Simulation summary

Li2LuMnSe4 [P2/m] was studied in DFT-PBEsol, where its average volume per atom equals 20 Å³ per atom.
Within DFT-r2SCAN, orthorhombic ordered Cd0.25Hg0.75Te [Pmn2_1] ((001) biaxial strain, ε = -2.25%) is found to have an average volume per atom of 35 Å³ per atom.
Within DFT-PBEsol, monoclinic Pt7Co3 [C2/m] is found to have an average volume per atom of 14 Å³ per atom.
Within DFT-r2SCAN, tetragonal In2MgSe4 [I-4] is found to have an average volume per atom of 29 Å³ per atom.
orthorhombic Sb2InSn [Cmmm] was studied in DFT (LDA), where its average volume per atom equals 28 Å³ per atom.
Within PET-OMAD-S (machine-learned potential), monoclinic Ga4NPAs2 [C2] is found to have an average volume per atom of 19 Å³ per atom.
kesterite-type ZnCu2GeS4 (-3% axial strain in the [110] direction) was studied in DFT-r2SCAN, where its average volume per atom equals 18 Å³ per atom.
hexagonal SrHOCl [P6_3mc] ((11-20) biaxial strain, ε = +2.25%) was studied in DFT-HSE06, where its average volume per atom equals 19 Å³ per atom.